DFT-r2SCAN predicts that a C-on-N substitution in KTaN2 (I-42d) (sublattice concentration 1/16) has an energy of substitution of 3.91 eV.
DFT-PBEsol predicts that Sn substituting for Al (site 2 of 2) in In4GaAl3P8 (Cm) (1 in 6) has an energy of substitution of 1.90 eV.
DFT-HSE06 gives a Li-on-Hg substitution (site 1 of 2) in Hg2ZnTe3 (P3m1) (sublattice concentration 1/8) (remark: doubtful: it includes the strain energy of another functional's geometry) an energy of substitution of -0.62 eV.
DFT-PBEsol gives a Br-on-Te substitution (site 2 of 2) in Sn6S2SeTe3 (C2/m) (sublattice concentration 1/9) (remark: doubtful) an energy of substitution of -0.28 eV.
DFT-r2SCAN predicts that a S-on-Se substitution in chalcopyrite copper indium diselenide (sublattice concentration 1/16) has an energy of substitution of -0.17 eV.
DFT-PBEsol predicts that an Ag-on-Mg substitution (14-fold site) in Mg4Zn3 (P6/mmm) (sublattice concentration 1/24) has an energy of substitution of -0.23 eV.
SevenNet-l3i5 (machine-learned potential) gives a vanadium-on-Mo substitution (site 1 of 2) in TiP-type molybdenum monocarbide (sublattice concentration 1/16) an energy of substitution of -0.23 eV.
DFT-r2SCAN predicts that an O-on-N substitution (site 4 of 4) in YSc6N7 (Immm) (sublattice concentration 1/14) has an energy of substitution of -3.09 eV.
DFT-HSE06 gives a C-on-Si substitution in Sc4Si3 (I-43d) (sublattice concentration 1/12) an energy of substitution of 1.72 eV.
DFT-PBEsol gives a Ni-on-Ge substitution in Mg3CuAl3Ge2 (P31m) (sublattice concentration 1/6) an energy of substitution of -0.31 eV.
r2SCAN+D3(BJ)-ATM gives a Sn-on-Sb substitution (4-fold site) in Ba3Mg2Cu2Sb4 (P-3m1) (sublattice concentration 1/16) an energy of substitution of 1.64 eV.
DFT-HSE06 gives Ga substituting for Cu (site 1 of 2) in Cu3AsS4 (Pmn21) (1 in 12) (remark: doubtful: the cell isn't fully relaxed) an energy of substitution of 0.37 eV.